| compound | case | functional | isotropic component of the boron-11 hyperfine interaction [MHz] | dipolar hyperfine coupling T of ¹¹B (A∥ = a_iso + 2T) [MHz] | ¹¹B quadrupolar coupling constant C_Q [MHz] | local spin population from Voronoi analysis [electrons] |
|---|---|---|---|---|---|---|
| c-BN | pair made of a Be substitutional on B and a Be substitutional on B, charge -1, spin 1/2, about C2v symmetry, nucleus: B with 4 N at 1.49 to 1.58 Å, 1.49 Å from the atom with the most spin, mean of 2 alike | DD-PBE0 on HSE06 geometries | -15.7 | 1.69 | -0.58 | -0.007 |